DFT results

With HISS + transition-state theory with a kT/h prefactor, we obtain for a Si dangling bond (backed by three Si, a centre of the Pb family) near the interface of SiO2/Si0.75Ge0.25(110) interface with the Si0.75Ge0.25 strained to Si (0.9 Å into the Si0.75Ge0.25 from interface 1, total charge 0, reaction: Si• + H2 → Si-H + H) (remark: one path at one site in one model; the released atom ends up bonded, not free; the products have a lower arrangement; the same calculation in HSE06 missed its lab check) a log10 of the ZPE-corrected reverse rate constant in s⁻¹ at 125 °C of 3.3 and a log10 of the ZPE-corrected reverse rate constant in s⁻¹ at 400 °C of 7.5.
Calculations on a dangling bond of Si3≡Si• type near the Si(001)/HfO2 interface (0.6 Å into the Si from interface 1, the upper (001) face of Si against HfO2, total charge 0, reaction: Si-H → bare Si + H in a nearby bond) with HISS + transition-state theory with a kT/h prefactor (remark: one path at one site in one model; the products have a lower arrangement; the same calculation in HSE06 missed its lab check) yield a log10 of the ZPE-corrected reverse rate constant in s⁻¹ at 125 °C of 4.8 and a log10 of the ZPE-corrected reverse rate constant in s⁻¹ at 400 °C of 8.4.
Calculations on an N dangling bond (backed by two Si) near the interface of Si3N4 on Si(001) (4.3 Å into the amorphous Si3N4 from interface 2, total charge 0, reaction: N• + H2 → N-H + H) with r2SCAN + transition-state theory with a kT/h prefactor (remark: one path at one site in one model; not checked against measurements) yield a log10 of the ZPE-corrected reverse rate constant in s⁻¹ at 125 °C of 7.5 and a log10 of the ZPE-corrected reverse rate constant in s⁻¹ at 400 °C of 9.9.
Calculations on a Ge dangling bond (backed by two Si and one Ge) near the interface of SiO2 on relaxed Si0.5Ge0.5(001) (0.9 Å into the Si0.5Ge0.5 from interface 1, total charge 0, reaction: Ge• + HF → Ge-F + H) with LC-ωPBE + transition-state theory with a kT/h prefactor (remark: one path at one site in one model; the released atom ends up bonded, not free; the products have a lower arrangement; not checked against measurements) yield a log10 of the ZPE-corrected reverse rate constant in s⁻¹ at 125 °C of -0.6 and a log10 of the ZPE-corrected reverse rate constant in s⁻¹ at 400 °C of 5.2.
With HISS + transition-state theory with a kT/h prefactor, we obtain for near-interface regular oxygen atom, a-Al2O3 on a-InGaZnO4 (6.6 Å into the amorphous InGaZnO4 from interface 2, total charge +1, reaction: O-H → H on another O, sought towards the channel's middle) (remark: one path at one site in one model; may include a change elsewhere in the stack; the products have a lower arrangement; not checked against measurements) a log10 of the ZPE-corrected reverse rate constant in s⁻¹ at 125 °C of 4.7 and a log10 of the ZPE-corrected reverse rate constant in s⁻¹ at 400 °C of 8.3.
Calculations on an O vacancy near the interface of monoclinic HfO2(001) on amorphous SiO2 (2.2 Å into the amorphous SiO2 from interface 1, total charge +1, reaction: among the atoms of Si-H-Si, a step that breaks Hf-O, Hf-O, Si-O, Si-O and Si-H and forms Si-Si and O-H) with HISS + transition-state theory with a kT/h prefactor (remark: one path at one site in one model; a more direct path may be much lower; may include a change elsewhere in the stack; the products have a lower arrangement; not checked against measurements) yield a log10 of the ZPE-corrected reverse rate constant in s⁻¹ at 125 °C of -3.0 and a log10 of the ZPE-corrected reverse rate constant in s⁻¹ at 400 °C of 3.7.
With r2SCAN+rVV10 + transition-state theory with a kT/h prefactor, we obtain for near-interface oxygen vacancy in a-Al2O3/a-InGaZn4O7 (1.4 Å into the amorphous InGaZn4O7 from interface 2, total charge 0, reaction: the O vacancy + H2 → 2 H on its cations) (remark: one path at one site in one model; not checked against measurements) a log10 of the ZPE-corrected reverse rate constant in s⁻¹ at 125 °C of -1.9 and a log10 of the ZPE-corrected reverse rate constant in s⁻¹ at 400 °C of 4.4.
With HSE06 + transition-state theory with a kT/h prefactor, we obtain for an O vacancy near the interface of HfO2/SiO2 on the (001) surface of Si (0.1 Å into the amorphous HfO2 from interface 2, the first interface of SiO2 with HfO2, total charge +1, reaction: H in the O vacancy → the vacancy + H on a nearby anion) (remark: one path at one site in one model; the products have a lower arrangement; not checked against measurements) a log10 of the ZPE-corrected reverse rate constant in s⁻¹ at 125 °C of 7.0 and a log10 of the ZPE-corrected reverse rate constant in s⁻¹ at 400 °C of 9.7.
Calculations on dangling bond on a silicon atom with two Si and one O nearest neighbors, in the vicinity of the Al2O3/Si(001) interface (0.6 Å into the Si from interface 1, the upper (001) face of Si against Al2O3, total charge 0, reaction: Si• + H2O → Si-OH + H) with HISS + transition-state theory with a kT/h prefactor (remark: one path at one site in one model; the released atom ends up bonded, not free; an end point may not be fully relaxed; more than one step, with one saddle converged; not checked against measurements) yield a log10 of the ZPE-corrected reverse rate constant in s⁻¹ at 125 °C of 2.0 and a log10 of the ZPE-corrected reverse rate constant in s⁻¹ at 400 °C of 6.7.
With r2SCAN+rVV10 + transition-state theory with a kT/h prefactor, we obtain for a regular Si-O bond near the interface of amorphous La2O3 on amorphous SiO2 (2.7 Å into the amorphous SiO2 from interface 1, total charge 0, reaction: Si-O + a free H atom → Si• + H-O) (remark: one path at one site in one model; an end point may not be fully relaxed; may include a change elsewhere in the stack; more than one step, with one saddle converged; not checked against measurements) a log10 of the ZPE-corrected reverse rate constant in s⁻¹ at 125 °C of 9.7 and a log10 of the ZPE-corrected reverse rate constant in s⁻¹ at 400 °C of 11.3.
With LC-ωPBE + transition-state theory with a kT/h prefactor, we obtain for a C dangling bond with three Si back bonds near the interface of SiO2 on 4H-SiC{0001} polar faces (0.8 Å into the 4H-SiC from interface 2, the C face, (000-1), of 4H-SiC against SiO2, total charge 0, reaction: C• + H2 → C-H + H) (remark: one path at one site in one model; the products have a lower arrangement; the same calculation in HSE06 missed its lab check) a log10 of the ZPE-corrected reverse rate constant in s⁻¹ at 125 °C of 10.4 and a log10 of the ZPE-corrected reverse rate constant in s⁻¹ at 400 °C of 11.7.
Calculations on an As dangling bond (backed by one Al, one Ga and one In) near the interface of Al2O3 on As-terminated In0.5Ga0.5As(001) (1.0 Å into the In0.5Ga0.5As from interface 2, the lower As-terminated (001) face of In0.5Ga0.5As against Al2O3, total charge 0, reaction: As-H → bare As + H in a nearby bond) with RPBE + transition-state theory with a kT/h prefactor (remark: one path at one site in one model; the bonds that change differ from those named; the products have a lower arrangement; not checked against measurements) yield a log10 of the ZPE-corrected reverse rate constant in s⁻¹ at 125 °C of 6.9 and a log10 of the ZPE-corrected reverse rate constant in s⁻¹ at 400 °C of 9.6.
With RPBE + transition-state theory with a kT/h prefactor, we obtain for a threefold-coordinated Ga atom with one dangling bond and three N neighbours, near the interface between SiO2 and the polar faces of GaN (0.7 Å into the GaN from interface 1, the Ga face, (0001), of GaN against SiO2, total charge 0, reaction: among the atoms of Ga• + HF, a step that breaks Ga-O, Ga-F, Ga-O and O-H and forms Ga-F and H-H) (remark: one path at one site in one model; a more direct path may be much lower; may include a change elsewhere in the stack; more than one step, with one saddle converged; not checked against measurements) a log10 of the ZPE-corrected reverse rate constant in s⁻¹ at 125 °C of 3.6 and a log10 of the ZPE-corrected reverse rate constant in s⁻¹ at 400 °C of 7.6.
Calculations on near-interface regular Si–O bond, a-ZrO2 on a-SiO2 (1.4 Å into the amorphous SiO2 from interface 1, total charge 0, reaction: Si-O + H2 → Si-H + H-O) with r2SCAN+rVV10 + transition-state theory with a kT/h prefactor (remark: one path at one site in one model; the products have a lower arrangement; not checked against measurements) yield a log10 of the ZPE-corrected reverse rate constant in s⁻¹ at 125 °C of 2.1 and a log10 of the ZPE-corrected reverse rate constant in s⁻¹ at 400 °C of 6.8.
With r2SCAN+rVV10 + transition-state theory with a kT/h prefactor, we obtain for near-interface oxygen vacancy in a-HfO2/a-In2O3 (0.7 Å into the amorphous HfO2 from interface 2, total charge 0, reaction: the O vacancy + H2 → 2 H on its cations) (remark: one path at one site in one model; the H2 is bound to the site; more than one step, with one saddle converged; not checked against measurements) a log10 of the ZPE-corrected reverse rate constant in s⁻¹ at 125 °C of 1.9 and a log10 of the ZPE-corrected reverse rate constant in s⁻¹ at 400 °C of 6.6.
With HSE06 + transition-state theory with a kT/h prefactor, we obtain for an N vacancy near the Si3N4/polar-GaN interfaces (3.4 Å into the amorphous Si3N4 from interface 1, the Ga face, (0001), of GaN against Si3N4, total charge +2, reaction: H in the N vacancy → the vacancy + H on a nearby anion) (remark: one path at one site in one model; not checked against measurements) a log10 of the ZPE-corrected reverse rate constant in s⁻¹ at 125 °C of -8.8 and a log10 of the ZPE-corrected reverse rate constant in s⁻¹ at 400 °C of 0.3.
With r2SCAN + transition-state theory with a kT/h prefactor, we obtain for an O vacancy near the interface of amorphous SiO2 on amorphous InGaZnO4 (3.3 Å into the amorphous InGaZnO4 from interface 1, total charge +1, reaction: H in the O vacancy → the vacancy + H on a nearby anion) (remark: one path at one site in one model; not checked against measurements) a log10 of the ZPE-corrected reverse rate constant in s⁻¹ at 125 °C of -1.8 and a log10 of the ZPE-corrected reverse rate constant in s⁻¹ at 400 °C of 4.4.
With HISS + transition-state theory with a kT/h prefactor, we obtain for an O vacancy near the amorphous-Al2O3/bixbyite-In2O3(001) interface (4.7 Å into the bixbyite In2O3 from interface 1, total charge 0, reaction: the O vacancy + H2 → 2 H on its cations) (remark: one path at one site in one model; an end point may not be fully relaxed; not checked against measurements) a log10 of the ZPE-corrected reverse rate constant in s⁻¹ at 125 °C of -6.7 and a log10 of the ZPE-corrected reverse rate constant in s⁻¹ at 400 °C of 1.5.
Calculations on near-interface oxygen vacancy in a-Al2O3/a-In3GaZn2O8 (0.6 Å into the amorphous In3GaZn2O8 from interface 2, total charge +1, reaction: H in the O vacancy → the vacancy + H on a nearby anion) with HISS + transition-state theory with a kT/h prefactor (remark: one path at one site in one model; the products have a lower arrangement; not checked against measurements) yield a log10 of the ZPE-corrected reverse rate constant in s⁻¹ at 125 °C of 4.2 and a log10 of the ZPE-corrected reverse rate constant in s⁻¹ at 400 °C of 8.0.
Calculations on missing O atom near the interface of a Si4O5N2 film on Si(001) (0.3 Å into the amorphous Si4O5N2 from interface 1, total charge +1, reaction: Si-H-Si → Si-Si + H on a nearby anion) with HISS + transition-state theory with a kT/h prefactor (remark: one path at one site in one model; an end point may not be fully relaxed; more than one step, with one saddle converged; the products have a lower arrangement; not checked against measurements) yield a log10 of the ZPE-corrected reverse rate constant in s⁻¹ at 125 °C of 7.2 and a log10 of the ZPE-corrected reverse rate constant in s⁻¹ at 400 °C of 9.8.
With HSE06 + transition-state theory with a kT/h prefactor, we obtain for near-interface oxygen vacancy in a-HfO2/a-InGaZnO4 (2.0 Å into the amorphous InGaZnO4 from interface 2, total charge +2, reaction: H in the O vacancy + H on a nearby anion → the vacancy + H2) (remark: one path at one site in one model; an end point may not be fully relaxed; may include a change elsewhere in the stack; a higher saddle may be missing; not checked against measurements) a log10 of the ZPE-corrected reverse rate constant in s⁻¹ at 125 °C of 2.2 and a log10 of the ZPE-corrected reverse rate constant in s⁻¹ at 400 °C of 6.8.
Calculations on a threefold-coordinated Ga atom with one dangling bond and three N neighbours, near the interface between SiO2 and the polar faces of Al0.25Ga0.75N (0.6 Å into the Al0.25Ga0.75N from interface 1, the metal face, (0001), of Al0.25Ga0.75N against SiO2, total charge 0, reaction: among the atoms of Ga• + HF, a step that breaks O-H and forms O-H) with r2SCAN+rVV10 + transition-state theory with a kT/h prefactor (remark: one path at one site in one model; a more direct path may be much lower; more than one step, with one saddle converged; not checked against measurements) yield a log10 of the ZPE-corrected reverse rate constant in s⁻¹ at 125 °C of 8.5 and a log10 of the ZPE-corrected reverse rate constant in s⁻¹ at 400 °C of 10.5.
With HSE06 + transition-state theory with a kT/h prefactor, we obtain for an O vacancy near the interface of amorphous Al2O3 on amorphous InGa3Zn2O8 (6.7 Å into the amorphous InGa3Zn2O8 from interface 2, total charge +2, reaction: H in the O vacancy + H on a nearby anion → the vacancy + H2) (remark: one path at one site in one model; not checked against measurements) a log10 of the ZPE-corrected reverse rate constant in s⁻¹ at 125 °C of 10.7 and a log10 of the ZPE-corrected reverse rate constant in s⁻¹ at 400 °C of 11.9.
With r2SCAN + transition-state theory with a kT/h prefactor, we obtain for dangling bond on a silicon atom with two Si and one O nearest neighbors, in the vicinity of the SiO2/Si(001) interface (1.2 Å into the Si from interface 1, total charge 0, reaction: Si-H + H2O → Si-OH + H2) (remark: one path at one site in one model; the products have a lower arrangement; not checked against measurements) a log10 of the ZPE-corrected reverse rate constant in s⁻¹ at 125 °C of -0.7 and a log10 of the ZPE-corrected reverse rate constant in s⁻¹ at 400 °C of 5.1.
With HISS + transition-state theory with a kT/h prefactor, we obtain for V_N defect in the interface region of Al2O3 on GaN(0001) (6.2 Å into the GaN from interface 2, the N face, (000-1), of GaN against Al2O3, total charge +2, reaction: H in the N vacancy → the vacancy + H on a nearby anion) (remark: one path at one site in one model; the products have a lower arrangement; not checked against measurements) a log10 of the ZPE-corrected reverse rate constant in s⁻¹ at 125 °C of 1.2 and a log10 of the ZPE-corrected reverse rate constant in s⁻¹ at 400 °C of 6.2.
With HSE06 + transition-state theory with a kT/h prefactor, we obtain for an O vacancy near the interface of amorphous HfO2 on amorphous In3GaZn2O8 (0.5 Å into the amorphous In3GaZn2O8 from interface 2, total charge +1, reaction: H in the O vacancy → the vacancy + H on a nearby anion) (remark: one path at one site in one model; the products have a lower arrangement; not checked against measurements) a log10 of the ZPE-corrected reverse rate constant in s⁻¹ at 125 °C of 8.9 and a log10 of the ZPE-corrected reverse rate constant in s⁻¹ at 400 °C of 10.8.
With HISS + transition-state theory with a kT/h prefactor, we obtain for near-interface oxygen vacancy in a-HfO2/a-Al2O3 (0.9 Å into the amorphous Al2O3 from interface 1, total charge +2, reaction: H in the O vacancy + H on a nearby anion → the vacancy + H2) (remark: one path at one site in one model; not checked against measurements) a log10 of the ZPE-corrected reverse rate constant in s⁻¹ at 125 °C of -16.2 and a log10 of the ZPE-corrected reverse rate constant in s⁻¹ at 400 °C of -4.1.
With r2SCAN + transition-state theory with a kT/h prefactor, we obtain for near-interface oxygen vacancy in a-HfO2/a-InGa3Zn2O8 (0.2 Å into the amorphous HfO2 from interface 1, total charge 0, reaction: the O vacancy + H2 → 2 H on its cations) (remark: one path at one site in one model; the products have a lower arrangement; not checked against measurements) a log10 of the ZPE-corrected reverse rate constant in s⁻¹ at 125 °C of 2.9 and a log10 of the ZPE-corrected reverse rate constant in s⁻¹ at 400 °C of 7.2.
With HISS + transition-state theory with a kT/h prefactor, we obtain for an O vacancy near the a-Al2O3/ZnO(11-20) interface (3.8 Å into the ZnO from interface 1, total charge +1, reaction: H in the O vacancy → the vacancy + H on a nearby anion) (remark: one path at one site in one model; the products have a lower arrangement; not checked against measurements) a log10 of the ZPE-corrected reverse rate constant in s⁻¹ at 125 °C of -1.7 and a log10 of the ZPE-corrected reverse rate constant in s⁻¹ at 400 °C of 4.5.
With r2SCAN + transition-state theory with a kT/h prefactor, we obtain for a Si DB (back bonds: 2 Ge, 1 O) near the HfO2/SiO2/Si0.75Ge0.25(001) interface (Si0.75Ge0.25 pseudomorphic to Si) (0.4 Å into the Si0.75Ge0.25 from interface 4, the lower (001) face of Si0.75Ge0.25 against SiO2, total charge +1, reaction: Si-H → bare Si + H in a nearby bond) (remark: one path at one site in one model; the bonds that change differ from those named; the same calculation in HSE06 missed its lab check) a log10 of the ZPE-corrected reverse rate constant in s⁻¹ at 125 °C of 0.3 and a log10 of the ZPE-corrected reverse rate constant in s⁻¹ at 400 °C of 5.7.
Calculations on a dangling bond of Ge3≡Ge• type near the Ge(001)/GeO2 interface (1.5 Å into the Ge from interface 2, total charge +1, reaction: Ge-H + H in a bond of the channel → bare Ge + H2) with HISS + transition-state theory with a kT/h prefactor (remark: one path at one site in one model; not checked against measurements) yield a log10 of the ZPE-corrected reverse rate constant in s⁻¹ at 125 °C of 4.3 and a log10 of the ZPE-corrected reverse rate constant in s⁻¹ at 400 °C of 8.0.
Calculations on an As DB (neighbors: 2 Ga, 1 Al) near the Al2O3/GaAs(001) interface (As-terminated GaAs) (1.0 Å into the GaAs from interface 2, the lower As-terminated (001) face of GaAs against Al2O3, total charge +1, reaction: As-H + H on an anion → bare As + H2) with HISS + transition-state theory with a kT/h prefactor (remark: one path at one site in one model; the bonds that change differ from those named; an end point may not be fully relaxed; more than one step, with one saddle converged; not checked against measurements) yield a log10 of the ZPE-corrected reverse rate constant in s⁻¹ at 125 °C of -15.2 and a log10 of the ZPE-corrected reverse rate constant in s⁻¹ at 400 °C of -3.5.